{"formula": "Ti3C", "sg": "No. 164", "xc": "DFT-r2SCAN", "volume per atom [A^3/atom]": 14.3}
{"formula": "Sr3C4Te", "sg": "No. 12", "xc": "r²SCAN+rVV10", "rigidity modulus [GPa]": 15, "Young's modulus E [GPa]": 40}
{"formula": "TeI2", "sg": "No. 141", "xc": "r²SCAN+rVV10", "density ρ [g/cc]": 4.41, "energy relative to the most stable decomposition products [meV atom⁻¹]": 129, "E_coh [eV atom⁻¹]": 1.79}
{"formula": "ZrMoGa3", "sg": "Pc", "xc": "DFT-PBEsol", "density ρ [g/cc]": 8.22, "Fermi-level density of states [per eV per atom]": 0.50}
{"formula": "Fe2Ba2O5", "sg": "No. 40", "xc": "DFT-HSE06", "theoretical energy band gap [eV]": 3.13}
{"formula": "Cd2Hg3Te5", "sg": "No. 154", "xc": "DFT-r2SCAN", "theoretical energy band gap [eV]": 0.87}
{"formula": "In3CuSi2", "sg": "No. 29", "xc": "DFT-r2SCAN", "volume per atom [A^3/atom]": 21.8}
{"formula": "AlMnB", "sg": "No. 12", "xc": "DFT-r2SCAN", "magnetic moment [μB per atom]": 0.00}